First-principles data

Calculations on V2WHf2C5 in R-3m with r2SCAN+rVV10 yield a density of states within about 0.2 eV of the Fermi level of 0.301 states/eV per atom.
Calculations on cubic perovskite BaMoO3 in Pm-3m (+2% biaxial strain in (110), no Poisson relaxation) with PBEsol (remark: doubtful: the k-mesh, or the interpolation on it, may be too coarse) yield a density of states within about 0.2 eV of the Fermi level of 0.399 states/eV per atom.
Calculations on CdZnSn in P-6m2 (at 8 GPa) with PBEsol yield a density of states within about 0.2 eV of the Fermi level of 0.395 states/eV per atom.
Calculations on In2Ga2NAs3 in R3m with LDA yield a density of states within about 0.2 eV of the Fermi level of 0.086 states/eV per atom.